Within r2SCAN-D4//ωB97X-D3(BJ), the gas-phase dissociative ionization e⁻ + SiCpH3 → SiCpH2⁺ + H + 2 e⁻ (remark: not checked against measurements) is found to have a thermochemical threshold energy at 0 K of 9.85 eV.
the gas-phase dissociative ionization e⁻ + TaF5(PMe3) → TaF5⁺ + PMe3 + 2 e⁻ was studied in ωB97M-V//ωB97X-D3(BJ) (remark: not checked against measurements), where its thermochemical threshold energy at 0 K equals 14.62 eV.
Within r2SCAN-D4//ωB97X-D3(BJ), the gas-phase dissociative electron attachment e⁻ + MoO2(NMe2)2 → MoO(NMe2)2⁻ + O (remark: not checked against measurements) is found to have a thermochemical threshold energy at 0 K of 6.43 eV.
the gas-phase dissociative ionization e⁻ + NbCl5 → NbCl4⁺ + Cl + 2 e⁻ was studied in ωB97M-V//ωB97X-D3(BJ) (remark: not checked against measurements), where its thermochemical threshold energy at 0 K equals 10.65 eV.
Within PBE0-D3(BJ)//ωB97X-D3(BJ), the gas-phase DEA channel AlH₂(AsH₃) + e⁻ → AlH(AsH₃)⁻ (rearranged) + H (remark: not checked against measurements) is found to have a thermochemical threshold energy at 0 K of 0.10 eV.
Within r2SCAN-D4//ωB97X-D3(BJ), the gas-phase dissociative ionization e⁻ + GePhCl3 → GePhCl2 + Cl⁺ + 2 e⁻ (remark: not checked against measurements) is found to have a thermochemical threshold energy at 0 K of 16.91 eV.
the gas-phase dissociative electron attachment e⁻ + SnF(dmamp) → SnF⁻ + dmamp (dmamp: 1-dimethylamino-2-methyl-2-propoxo) was studied in ωB97M-V//ωB97X-D3(BJ) (remark: not checked against measurements), where its thermochemical threshold energy at 0 K equals 3.28 eV.
the gas-phase dissociative ionization e⁻ + Si(nPr)Cl3 → Si(nPr)Cl2⁺ + Cl + 2 e⁻ was studied in CCSD(T)//ωB97X-D3(BJ) (remark: not checked against measurements), where its thermochemical threshold energy at 0 K equals 11.83 eV.
electron ionization of gaseous Y(SH)₃ with neutral loss of Y(SH)₂ to leave SH⁺ and 2 free electrons was studied in B2GP-PLYP-D3(BJ)//ωB97X-D3(BJ) (remark: not checked against measurements), where its thermochemical threshold energy at 0 K equals 14.32 eV.
Within ωB97M-V//ωB97X-D3(BJ), the gas-phase dissociative ionization e⁻ + WF(OH) → WF + OH⁺ + 2 e⁻ (remark: not checked against measurements; a ground state's spin is unsure) is found to have a thermochemical threshold energy at 0 K of 18.57 eV.
the gas-phase dissociative ionization e⁻ + Zr(CH2Ph)Cl3 → ZrCl3 + CH2Ph⁺ + 2 e⁻ was studied in B2GP-PLYP-D3(BJ)//ωB97X-D3(BJ) (remark: not checked against measurements), where its thermochemical threshold energy at 0 K equals 10.00 eV.
the gas-phase dissociative ionization e⁻ + BHMe2 → BMe2⁺ + H + 2 e⁻ was studied in B2GP-PLYP-D3(BJ)//ωB97X-D3(BJ) (remark: not checked against measurements), where its thermochemical threshold energy at 0 K equals 10.34 eV.
gas-phase dissociative attachment (e + AcOH → OH⁻ + CH₃CO) (parent molecule: acetic acid) was studied in r2SCAN-D4//ωB97X-D3(BJ) (remark: not checked against measurements), where its thermochemical threshold energy at 0 K equals 2.91 eV.
the gas-phase reaction e + HfOF₂ → HfF₂ + O⁺ + 2e was studied in B2GP-PLYP-D3(BJ)//ωB97X-D3(BJ) (remark: not checked against measurements; the spin-orbit correction may lower a closed shell slightly too much), where its thermochemical threshold energy at 0 K equals 20.56 eV.
the gas-phase ion-pair formation e⁻ + GeCl3(OSiMe3) → GeCl2(OSiMe3)⁺ + Cl⁻ + e⁻ was studied in r2SCAN-D4//ωB97X-D3(BJ) (remark: not checked against measurements), where its thermochemical threshold energy at 0 K equals 8.06 eV.
Within CCSD(T)//ωB97X-D3(BJ), the gas-phase dissociative ionization e⁻ + InMe2(iPr) → InMe2⁺ + iPr + 2 e⁻ (remark: not checked against measurements) is found to have a thermochemical threshold energy at 0 K of 8.21 eV.
Within CCSD(T)//ωB97X-D3(BJ), the gas-phase dissociative ionization e⁻ + AlMe2(OMe) → AlMe2⁺ + OCH3 + 2 e⁻ (remark: not checked against measurements) is found to have a thermochemical threshold energy at 0 K of 11.26 eV.
the gas-phase dissociative electron attachment e⁻ + Ta(NtBu)(NEtMe)3 → Ta(NEtMe)3⁻ + NtBu was studied in PBE0-D3(BJ)//ωB97X-D3(BJ) (remark: not checked against measurements; the double hybrid and the other functionals disagree), where its thermochemical threshold energy at 0 K equals 6.20 eV.
the gas-phase dissociative electron attachment e⁻ + N2H2 → NH⁻ + NH (parent molecule: diazene) was studied in ωB97M-V//ωB97X-D3(BJ) (remark: not checked against measurements), where its thermochemical threshold energy at 0 K equals 4.93 eV.
Within ωB97M-V//ωB97X-D3(BJ), the gas-phase reaction e + MnCl(CO)₂ → Mn(CO)₂ + Cl⁺ + 2e (remark: not checked against measurements) is found to have a thermochemical threshold energy at 0 K of 17.50 eV.
the gas-phase dissociative electron attachment e⁻ + BCl2(NMe2) → BCl(NMe2)⁻ + Cl was studied in PBE0-D3(BJ)//ωB97X-D3(BJ) (remark: not checked against measurements), where its thermochemical threshold energy at 0 K equals 4.68 eV.
F⁻ production by DEA to gas-phase CH₂FBr with CH₂Br as the neutral fragment was studied in ωB97M-V//ωB97X-D3(BJ) (remark: not checked against measurements), where its thermochemical threshold energy at 0 K equals 1.36 eV.
Within r2SCAN-D4//ωB97X-D3(BJ), the gas-phase dissociative ionization e⁻ + Al(NMe2)3 → Al(NMe2)2⁺ + NMe2 + 2 e⁻ (remark: not checked against measurements) is found to have a thermochemical threshold energy at 0 K of 10.06 eV.
the gas-phase reaction e + WOCl₂ → WOCl + Cl⁺ + 2e was studied in B2GP-PLYP-D3(BJ)//ωB97X-D3(BJ) (remark: not checked against measurements; a ground state's spin is unsure), where its thermochemical threshold energy at 0 K equals 17.60 eV.
Within ωB97M-V//ωB97X-D3(BJ), the AlH₃⁻ + AlH₃ product channel of electron attachment to [AlH₃]2 in the gas phase (remark: not checked against measurements) is found to have a thermochemical threshold energy at 0 K of 1.13 eV.
the gas-phase dissociative electron attachment e⁻ + GeMe2(tBu) → GeMe(tBu) + CH3⁻ was studied in ωB97M-V//ωB97X-D3(BJ) (remark: not checked against measurements), where its thermochemical threshold energy at 0 K equals 2.04 eV.
the gas-phase dissociative ionization e⁻ + ZnEt(NHMe) → Zn(NHMe)⁺ + C2H5 + 2 e⁻ was studied in CCSD(T)//ωB97X-D3(BJ) (remark: not checked against measurements; a ground state's spin is unsure; spin-contaminated), where its thermochemical threshold energy at 0 K equals 10.85 eV.
the gas-phase dissociative ionization e⁻ + Hthd → thd + H⁺ + 2 e⁻ (parent molecule: 2,2,6,6-tetramethyl-3,5-heptanedione (enol), thd: the neutral radical of the 2,2,6,6-tetramethyl-3,5-heptanedionato ligand) was studied in r2SCAN-D4//ωB97X-D3(BJ), where its thermochemical threshold energy at 0 K equals 17.67 eV.
Within PBE0-D3(BJ)//ωB97X-D3(BJ), the gas-phase dissociative ionization e⁻ + ZnMeI → ZnI⁺ + CH3 + 2 e⁻ (remark: not checked against measurements) is found to have a thermochemical threshold energy at 0 K of 11.30 eV.
Within ωB97M-V//ωB97X-D3(BJ), the gas-phase dissociative ionization e⁻ + Si(tBu)Cl3 → Si(tBu)Cl2⁺ + Cl + 2 e⁻ (remark: not checked against measurements) is found to have a thermochemical threshold energy at 0 K of 11.79 eV.
Within r2SCAN-D4//ωB97X-D3(BJ), the gas-phase dissociative ionization e⁻ + CF3NO → CF2NO⁺ (much stretched) + F + 2 e⁻ (parent molecule: trifluoronitrosomethane) (remark: a ground state's spin is unsure; DFT may falsely share the charge between the ion's pieces) is found to have a thermochemical threshold energy at 0 K of 13.77 eV.
Within B2GP-PLYP-D3(BJ)//ωB97X-D3(BJ), the gas-phase dissociative ionization e⁻ + SnH2(PH3) → SnH(PH3) + H⁺ + 2 e⁻ (remark: not checked against measurements) is found to have a thermochemical threshold energy at 0 K of 16.16 eV.